{"formula": "surface reaction CH2OH_ads → CHOH_ads + H_ads on single-crystal Ru(10-11)", "xc": "harmonic transition-state theory on r2SCAN+rVV10//rev-vdW-DF2", "remark": "the same calculation in rev-vdW-DF2 missed its lab check on barriers", "log10 of the forward rate constant in s⁻¹ at 200 °C": 10.5, "log10 of the forward rate constant in s⁻¹ at 300 °C": 11.0, "log10 of the forward rate constant in s⁻¹ at 400 °C": 11.3, "log10 of the reverse rate coefficient in s⁻¹ per surface site at 300 °C, for unit coverages of the reacting species": 6.8}
{"formula": "the reaction MoO(CH2CHCH2)* → Mo(CH2CHCH2)* + O* on Mo(321)", "xc": "harmonic transition-state theory on rev-vdW-DF2", "remark": "this method missed its lab check on barriers", "log10 of the forward rate constant in s⁻¹ at 200 °C": 8.2, "log10 of the forward rate constant in s⁻¹ at 300 °C": 9.0, "log10 of the forward rate constant in s⁻¹ at 400 °C": 9.6, "log10 of the reverse rate coefficient in s⁻¹ per surface site at 300 °C, for unit coverages of the reacting species": 7.6}